Computed values

Calculations on LiGe₂N₃ [Cmc2₁, orthorhombic] with r2SCAN+rVV10 yield a theoretical Kane parameter Ep for the transition across the lowest direct bandgap of 3.59 eV.

With r2SCAN, we obtain for ordered ZrSe₁.₅S₀.₅ [R3̄m, rhombohedral] (gap: G0W0, wavelength: 1550, thickness: 500) a theoretical Kane parameter Ep for the transition across the lowest direct bandgap of 0.20 eV.

Calculations on cubic CdO2 [Pa-3] with r2SCAN yield a theoretical Kane parameter Ep for the transition across the lowest direct bandgap of 0.00 eV.

With r2SCAN+rVV10, we obtain for Mg4SbBr5 [C2/m] a theoretical Kane parameter Ep for the transition across the lowest direct bandgap of 0.36 eV.

With r2SCAN+rVV10, we obtain for 2H-NbLiSe₂ a theoretical Kane parameter Ep for the transition across the lowest direct bandgap of 2.64 eV.

With r2SCAN+rVV10, we obtain for CuNaCO₃ [P2₁/m, monoclinic] a theoretical Kane parameter Ep for the transition across the lowest direct bandgap of 0.00 eV.

With r2SCAN+rVV10, we obtain for Li₂SeCl₆ [P1, triclinic] (gap: HSE06, wavelength: 589, thickness: 500) a theoretical Kane parameter Ep for the transition across the lowest direct bandgap of 1.27 eV.

Calculations on Au₃Na₂KH₉ [I4/mmm, tetragonal] with r2SCAN yield a theoretical Kane parameter Ep for the transition across the lowest direct bandgap of 4.93 eV.

With r2SCAN, we obtain for KGa2H2Te [Cm] a theoretical Kane parameter Ep for the transition across the lowest direct bandgap of 11.06 eV and a theoretical blueshift of the optical absorption onset from the electronic band gap of 0.02 eV.

Calculations on SnAu₂K₂S₄ [P1̄, triclinic] with r2SCAN+rVV10 yield a theoretical Kane parameter Ep for the transition across the lowest direct bandgap of 0.00 eV.

With r2SCAN+rVV10, we obtain for InOBr [Pmmn, orthorhombic] a theoretical Kane parameter Ep for the transition across the lowest direct bandgap of 2.36 eV and a theoretical blueshift of the optical absorption onset from the electronic band gap of 0.27 eV.

Calculations on NbS₂Cl₂ [C2/m, monoclinic] with r2SCAN+rVV10 yield a theoretical Kane parameter Ep for the transition across the lowest direct bandgap of 0.00 eV and a theoretical blueshift of the optical absorption onset from the electronic band gap of 0.60 eV.

With r2SCAN, we obtain for WBeO₄ [I4₁/amd, tetragonal] a theoretical Kane parameter Ep for the transition across the lowest direct bandgap of 0.11 eV.

With r2SCAN+rVV10, we obtain for AgAlTe2 [I-42d] a theoretical Kane parameter Ep for the transition across the lowest direct bandgap of 3.53 eV.

Calculations on YLiS₂ [R3̄m, rhombohedral] with r2SCAN yield a theoretical Kane parameter Ep for the transition across the lowest direct bandgap of 2.25 eV.

With r2SCAN+D4, we obtain for NbS₂Br₂ [C2/m, monoclinic] a theoretical Kane parameter Ep for the transition across the lowest direct bandgap of 0.00 eV.

With r2SCAN+rVV10, we obtain for TiTl₂F₆ [P3̄m1, trigonal] (gap: HSE06, wavelength: 225, thickness: 500) a theoretical Kane parameter Ep for the transition across the lowest direct bandgap of 0.33 eV.

Calculations on Rb2OTe [Cmc21] with r2SCAN yield a theoretical Kane parameter Ep for the transition across the lowest direct bandgap of 0.69 eV.

With r2SCAN, we obtain for TaCu₂RbS₄ [Pma2, orthorhombic] a theoretical Kane parameter Ep for the transition across the lowest direct bandgap of 0.00 eV.

With r2SCAN+rVV10, we obtain for HgK₂F₂ [I4/mmm, tetragonal] a theoretical Kane parameter Ep for the transition across the lowest direct bandgap of 3.30 eV.

With r2SCAN+rVV10, we obtain for hexagonal La₂O₂S (gap: HSE06, wavelength: 532, thickness: 500) a theoretical Kane parameter Ep for the transition across the lowest direct bandgap of 0.05 eV.

With r2SCAN+rVV10, we obtain for Ca₃PN [Pnma, orthorhombic] a theoretical Kane parameter Ep for the transition across the lowest direct bandgap of 0.47 eV.

Calculations on Pb₂LiRbTe₃ [R3m, rhombohedral] (gap: HSE06, wavelength: 589, thickness: 500) with r2SCAN+rVV10 yield a theoretical Kane parameter Ep for the transition across the lowest direct bandgap of 2.00 eV.

Calculations on YTeCl [P4/nmm, tetragonal] (gap: HSE06, wavelength: 589, thickness: 500) with r2SCAN yield a theoretical Kane parameter Ep for the transition across the lowest direct bandgap of 0.00 eV.

With r2SCAN, we obtain for Ca₂PI [R3̄m, rhombohedral] a theoretical Kane parameter Ep for the transition across the lowest direct bandgap of 0.95 eV.

Calculations on MoMgBa₂O₆ [Fm3̄m, cubic] with r2SCAN+rVV10 yield a theoretical Kane parameter Ep for the transition across the lowest direct bandgap of 0.00 eV.

Calculations on Rb₂CsOBr [P4/mmm, tetragonal] with r2SCAN+rVV10 yield a theoretical Kane parameter Ep for the transition across the lowest direct bandgap of 0.08 eV and a theoretical blueshift of the optical absorption onset from the electronic band gap of 2.25 eV.

Calculations on Hf₂Ba₃SbO₉ [P3m1, trigonal] with r2SCAN yield a theoretical Kane parameter Ep for the transition across the lowest direct bandgap of 1.20 eV.

Calculations on NbOCl₂ [C2, monoclinic] (gap: HSE06, wavelength: 420, thickness: 500) with r2SCAN+rVV10 yield a theoretical Kane parameter Ep for the transition across the lowest direct bandgap of 0.00 eV.

Calculations on BaSr4O5 [I4/mmm] with r2SCAN+rVV10 yield a theoretical Kane parameter Ep for the transition across the lowest direct bandgap of 0.02 eV.

Calculations on ordered Ga₀.₅Al₀.₅P [R3m, rhombohedral] with r2SCAN yield a theoretical Kane parameter Ep for the transition across the lowest direct bandgap of 6.83 eV.

Calculations on TiCaN₂ [P4/nmm, tetragonal] with r2SCAN+rVV10 yield a theoretical Kane parameter Ep for the transition across the lowest direct bandgap of 2.58 eV.